Simulation summary

When the reaction O-H* + Si(nPr)Cl3 → O-SiCl3* + C3H8 (first ligand exchange) on amorphous SiO2 with 4.1 OH per nm² (1.45 nm² cell) is calculated with transition-state theory on HSE06-D3(BJ)//r²SCAN+rVV10 (remark: r2SCAN+rVV10 missed its lab check on barriers; one patch of a glass that a learned potential made), the common logarithm of the rate constant in s⁻¹ for the adsorbed reactant to cross the barrier at 300 °C is -5.9 and the common logarithm of the rate constant in s⁻¹ for the adsorbed reactant to cross the barrier at 400 °C is -3.2. When Ir at an Ni site in a-Ni₅₀Zr₅₀ (site average) is calculated with r2SCAN (remark: this method missed its lab check; a learned potential made the glass; only 2 sites gave a value; sites were chosen for an easy hop of the host's atom), the ΔE_a vs Ni self-diffusion, vacancy hop (barrier difference − binding) is -0.10 eV. When the reaction Al(hfac)I* → Al(hfac)* + I* on Al-terminated θ-CuAl2(001) (hfac: hexafluoroacetylacetonate) is calculated with r²SCAN+rVV10//rev-vdW-DF2 (remark: this method puts whole depositions too far uphill), the ΔE_rxn (species adsorbed separately) is 0.48 eV. When the reaction MoO2Cl2 → MoO2Cl* + Cl* at a full inhibitor layer of 3-hexyne (bound by hexyne → C6H9* + ½ H2; 3.4 per nm²), less one molecule per cell, on bare W(110) surface (slab cell with a surface area of 1.48 nm²) is calculated with r²SCAN+rVV10 (remark: not checked against measurements; an unconfirmed saddle), the TS energy relative to separated reactants is -4.43 eV and the E_a from the adsorbed state is 0.36 eV. When a single gas-phase pair of neutral Fe and Bi atoms (lowest state found, referenced to the free atoms) is calculated with scalar-relativistic LDA (remark: not checked against measurements; lacks spin-orbit coupling, which matters here), the interatomic potential at 1.6 Å is 11.31 eV, the interatomic potential at 1.8 Å is 2.281 eV, the interatomic potential at 2 Å is -1.241 eV, the interatomic potential at 2.2 Å is -2.542 eV and the interatomic potential at 2.4 Å is -2.768 eV. We ran PBEsol on rescaled r²SCAN geometries on one carbon atom introduced into the amorphous W₂N structure (in one cell, at the most stable site, with nearby atoms W 2.04, W 2.10, W 2.21, W 2.30, W 2.30, W 2.37 Å away, without zero-point energy) (remark: not checked against measurements; the glass itself settled at a site, which makes this unsure; a learned potential made the glass) and found that its solution energy at the most stable site (per atom, from diamond) is -0.71 eV. When a freestanding HfO₂ membrane with (110) faces and 8 cation layers, derived from the monoclinic P21/c polymorph (O-to-N exchange at 3:2, 1× per face per 38 Å² cell) is calculated with PBEsol on r²SCAN+rVV10 geometries (remark: not checked against measurements), the surface energy (mean of both faces, relative to the crystal and free NH3 and H2O at 0 K) is 3.48 J/m², the energy above the monoclinic bulk (space group P21/c), with NH₃ and H₂O referenced to the free molecules at 0 K is 1029.0 meV per cation, the energy to replace 3 O of the bare film with 2 N, using NH₃ and producing H₂O (negative if favored) is 4.615 eV and the abs. face-to-face vacuum-level offset is 0.00 eV. We ran PBE0-D3(BJ)//ωB97X-D3(BJ) on the gas-phase EI fragmentation pathway CoHCl₂ + e⁻ → CoHCl + Cl⁺ + 2e⁻ (remark: not checked against measurements) and found that its 0 K thermochemical threshold energy is 15.71 eV.